Calculated properties

[RPBE//rev-vdW-DF2] C2H2 adsorbed on Ir(111) precovered with 16.5 Si per nm², 1.03 nm² cell (remark: the same calculation in rev-vdW-DF2 missed its lab check on clean surfaces; the surface itself rearranges; the layer has a lower arrangement that the search missed; the layer is metastable): adsorption energy (negative if bound) = -2.65 eV, change in adsorption energy from the clean surface (positive if weaker) = -0.34 eV
[transition-state theory on rev-vdW-DF2//r2SCAN+rVV10] clean (0001) surface of ruthenium, reaction [C5H14NSi]* + RuCpEt(CO)2 → Et* + [C5H14NSi]Ru(C5H5)(CO)2* (RuCpEt(CO)2 = dicarbonyl(cyclopentadienyl)(ethyl)ruthenium) at a full inhibitor layer of (dimethylamino)trimethylsilane (bound by SiMe3(NMe2) → SiC5H14N* + ½ H2; 1.9 per nm²), 1.57 nm² slab cell, gas phase at 10 Pa (remark: not checked against measurements; from a constrained structure, not a true saddle; with estimated vibrations): log10 of the rate constant of the reaction from the adsorbed state in s⁻¹ (250 °C) = -20.3
[RPBE on r2SCAN geometries] aluminum (Al) [No. 225], Al-site Zr at the energy barrier top for 1/6[11-2] shear on (111) (remark: not checked against measurements): segregation energy (on the site nearest the fault plane, negative if bound) = -0.153 eV
[r2SCAN+rVV10 with HSE06 band edges] zinc telluride (ZnTe), substitutional carbon on the zinc site (remark: spin-orbit coupling matters here, and is left out): transition level above valence band (+1/0) = 0.53 eV, transition level below conduction band (+1/0) = 1.80 eV, transition level above valence band (0/-2) = 1.67 eV, transition level below conduction band (0/-2) = 0.65 eV
[r2SCAN+rVV10] unsupported 8-cation-layer ZrO2 (112) slab cleaved from the tetragonal P42/nmc phase, hkl for a 3.6 × 3.6 × 5.2 Å cell, ε_biax = -1.5%, bare (remark: not checked against measurements): in-plane stress along the cell's 5.01 Å edge (of the equally strained bulk crystal, positive if tensile) = -7.36 GPa, in-plane stress perpendicular to the cell's 5.01 Å edge (of the equally strained bulk crystal, positive if tensile) = -2.57 GPa, in-plane shear stress magnitude along the cell's 5.01 Å edge (of the equally strained bulk crystal) = 0.04 GPa, surface stress along the cell's 5.01 Å edge (positive if tensile) = -1.51 N/m, surface stress perpendicular to the cell's 5.01 Å edge (positive if tensile) = 7.39 N/m, magnitude of the shear surface stress along the cell's 5.01 Å edge = 0.04 N/m
[rev-vdW-DF2] decomposition of surface-bound CH3NHCH2 to surface-bound CH3NHCH and hydrogen adatom on W(110) (remark: this method missed its lab check): activation barrier from the adsorbed reactant = 0.51 eV
[RPBE//r2SCAN+rVV10] Si(100)-(2×1), with one F on each dimer atom, etch step (*Si)2(*SiF)Si• + F2(g) → (*Si)2(*SiF)SiF + F(g) (the dangling bond taking F from F2), 1.18 nm² cell (remark: r2SCAN+rVV10 missed its lab check on barriers; no saddle was found; other bonds change too; semilocal DFT tends to lower or remove radicals' barriers; the path was followed in a higher electronic state): overall barrier (largest rise from any state to a later one, desorption included) = 3.32 eV
[PBEsol] Cu_2 supported on bare W2N(001) with the tetragonal β-Mo2N structure, most stable flat-lying geometry (remark: the surface is metastable, as it has a lower form): shortest Cu-Cu distance within the cluster = 2.38 Å, shortest distance to a surface N atom = 2.04 Å, net Bader charge on the cluster = -0.28 e, net Hirshfeld spin moment on the cluster = 0.0 μB, adhesion energy against the free cluster frozen in this shape (positive if bound) = 4.86 eV
[PBE0-D3(BJ)//ωB97X-D3(BJ)] the gas-phase dissociative electron attachment e⁻ + InMe3(CO) → InMe3⁻ + CO (remark: not checked against measurements): thermochemical threshold energy at 0 K = -0.06 eV
[r2SCAN with HSE06 band edges] alpha-tellurium dioxide [No. 92], substitutional chlorine on the oxygen site (remark: the host's gap may be too narrow; the carriers probably lie mostly on the host's atoms; this method missed its lab check): transition level above valence band (+1/-1) = 3.02 eV, transition level below conduction band (+1/-1) = 1.15 eV
[r2SCAN+rVV10] phosphorus-doped oxide (PSG) with 1 P per 8 Si (Si32P4O74 cell), one N2 molecule, at rest in the deepest energy well of a single cell, centered 3.25 Å from the closest atom of the undisturbed matrix, with a closest contact of 3.13 Å between N and O (remark: the glass is a bond-switching model): Bader charge of the molecule = 0.00 e, bond length in the molecule = 1.112 Å, largest displacement of an atom of the glass = 0.03 Å, strain energy of the glass = 0.00 eV
[r2SCAN+rVV10] Sr+Mo co-substituted ZrO2 with the tetragonal P42/nmc structure (cation-site fractions: 6.25% Sr, 6.25% Mo), no applied stress, one SQS realization with cell contents Zr28Sr2Mo2O64: density = 5.965 g/cm³, effective polar phonon frequency = 240 cm-1
[ωB97M-V/SMD//B3LYP-D4 with 12 explicit outer waters] reaction [Cu(H2O)6]²⁺ ⇌ [Cu(OH)(H2O)5]⁺ + H⁺ in aqueous solution (remark: this method missed its lab check; the method's mean absolute error on like measurements is 1.6 log units): pKa at 25 °C = 5.0, standard Gibbs energy of reaction at 25 °C = 28.6 kJ/mol
[CCSD(T)//ωB97X-D3(BJ)] gas-phase dissociation Al(EtCp) → Al + EtCp (remark: not checked against measurements): bond dissociation energy at 0 K = 3.95 eV
[rev-vdW-DF2] pseudomorphic Ti on Ir(111) (remark: the same calculation in r2SCAN+rVV10 missed its lab check on wetting): energy per atom to add monolayer 1 from the unstrained bulk metal (negative if it wets) = -0.59 eV, energy per atom to add monolayer 2 from the unstrained bulk metal = -0.02 eV, energy per atom to add monolayer 3 from the unstrained bulk metal = 0.17 eV, change in surface energy from the first monolayer, against the bulk metal = -1.46 J/m², binding energy per atom of the first monolayer against free atoms (positive if bound) = 5.97 eV, energy per atom to bury the first monolayer under the substrate's top layer = -0.98 eV
[HSE06] cubic Y2O3 [Ia-3], interstitial Ge, in the lowest form on its migration path (remark: a rival form or path lies close; not checked against measurements): lowest principal value of the elastic dipole (positive if it expands the crystal) (charge 0) = 9.9 eV, middle principal value of the elastic dipole (positive if it expands the crystal) (charge 0) = 16.6 eV, highest principal value of the elastic dipole (positive if it expands the crystal) (charge 0) = 24.6 eV
[r2SCAN] amorphous In-Ga-Zn-O (In:Ga:Zn = 4:1:1), O atom (bonded to 3 In; 2.79 Å from the defect) at an O vacancy (charge +2; the missing O was bonded to 3 In and 1 Ga; nearest metals In at 2.2 Å, Ga at 2.2 Å, In at 2.4 Å, In at 2.7 Å and Zn at 3.0 Å) (remark: such values missed their lab check; a learned potential made the glass; includes a lasting rearrangement of the glass): quadrupole coupling C_Q of ¹⁷O = -3.07 MHz, field-gradient asymmetry η = 0.74
[ωB97X-D3(BJ)] gaseous GeFBr3⁺, doublet, cation of: tribromofluorogermane: Hirshfeld charge on the Ge atom = 0.52 e, Hirshfeld charge on the F atom = -0.15 e, least positive Hirshfeld charge on one Br atom = 0.13 e, most positive Hirshfeld charge on one Br atom = 0.25 e, Hirshfeld spin population on the Ge atom = 0.01, Hirshfeld spin population on the F atom = 0.00
[HSE06] Si3N4 on polar Al0.25Ga0.75N surfaces, N atom (bonded to 3 Si at 1.73 to 1.79 Å; 5.7 Å into the amorphous Si3N4 from the interface at the metal face (0001) of Al0.25Ga0.75N) in a stack (remark: one small model of the interface): intrinsic-atomic-orbital (IAO) charge of N (ground state) = -1.11 e
[scalar-relativistic r2SCAN] isolated neutral Nb–Ru atom pair, state: lowest found, ratio: interaction energy / unscreened nuclear repulsion energy (remark: not checked against measurements): screening function (0.7 Å apart) = 0.0236, screening function (0.8 Å apart) = 0.0160, screening function (0.9 Å apart) = 0.0105, screening function (1 Å apart) = 0.00683, screening function (1.1 Å apart) = 0.00440, screening function (1.2 Å apart) = 0.00278
[transition-state theory on PBE0-D3(BJ)] gas-phase reaction BH2(OEt) → BH + EtOH (remark: not checked against measurements; the saddle lies below the separated products): log10 of the high-pressure rate constant in s⁻¹ (200 °C) = -39.6, log10 of the high-pressure rate constant in s⁻¹ (300 °C) = -29.6, log10 of the high-pressure rate constant in s⁻¹ (400 °C) = -22.6
[ωB97M-V/SMD//B3LYP-D4] Si–Si cleavage step in silicon wet etching by aqueous OH⁻ with N(CH3)4⁺ (cluster model Si(OH)3-SiH3), explicit solvation by 3 extra waters, 1 molar etchant in preassociated form, associative channel (remark: this method missed its lab check): gas-phase electronic part of the Gibbs energy barrier at 25 °C = 62.4 kJ/mol, continuum solvation part of the Gibbs energy barrier at 25 °C = -19.9 kJ/mol, zero-point part of the Gibbs energy barrier at 25 °C = 0.3 kJ/mol, thermal enthalpy part of the Gibbs energy barrier at 25 °C = -3.7 kJ/mol, entropic (-TΔS) part of the Gibbs energy barrier at 25 °C = 10.9 kJ/mol
[ωB97M-V//ωB97X-D3(BJ)] gaseous Sc(NH2)2⁻, singlet, anion of: diamidoscandium: electronic energy of the triplet relative to the singlet = 0.69 eV
[r2SCAN with HSE06 band edges] YAl3N4 (yttrium aluminum nitride) [No. 8], substitutional silicon on the nitrogen site, ordered compound, not a random alloy, Wyckoff site 2a, 4 × Al at d_avg = 2.02 Å (remark: a lower state may be missing; this method missed its lab check on levels): zero phonon line (hole capture at charge -1) = 2.12 eV, relaxation energy (hole capture at charge -1) = 0.58 eV, mean phonon energy (hole capture at charge -1) = 66 meV, lower bound on the Huang Rhys factor (hole capture at charge -1) = 8.8, classical barrier to nonradiative capture (hole capture at charge -1) = 1.02 eV, emission width at 300 K (hole capture at charge -1) = 0.50 eV